Compound & System & Theory & Remark & Result \\
\hline
amorphous La2Si2O7 & reaction La-O + NH3 → La-NH2 + H-O of one molecule with one La-O bond, at one 2.68 Å bond picked as typical, with the attacked La bonded to 7 O, and the leaving O to 1 Si and 3 La at angles of 88°, 102° and 105° to the bond, with the molecule beside it, before it reacts & r²SCAN+rVV10 & a learned potential made the glass; other bonds change too & partial charge of the attacked lanthanum from Bader analysis 2.20 e; net Bader charge on the departing O -1.53 e; Bader charge q of the N from the incoming molecule -1.38 e; Bader charge q(H) of the transferred atom 0.46 e \\
vitreous LaAlO3 & reaction La-O + HCl → La-Cl + H-O of one molecule with one La-O bond, one 2.67-Å bond chosen as typical, the La under attack bonded to 7 O, the departing O to 1 Al and 3 La at 100°, 102° and 103° to that bond, in the reacted structure & r²SCAN+rVV10 & a learned potential made the glass; other bonds change too; the molecule falls apart with no barrier & partial charge of the attacked lanthanum from Bader analysis 2.12 e; net Bader charge on the departing O -1.46 e; Bader charge q of the Cl from the incoming molecule -0.76 e; Bader charge q(H) of the transferred atom 0.61 e \\
vitreous La2O3 & reaction La-O + NH3 → La-NH2 + H-O of one molecule with one La-O bond, at one 2.34 Å bond picked as typical, with the attacked La bonded to 7 O, and the leaving O to 4 La at angles of 96°, 102° and 102° to the bond, with the molecule beside it, before it reacts & r²SCAN+rVV10 & a learned potential made the glass; other bonds change too & partial charge of the attacked lanthanum from Bader analysis 2.06 e; net Bader charge on the departing O -1.38 e; Bader charge q of the N from the incoming molecule -1.42 e; Bader charge q(H) of the transferred atom 0.45 e \\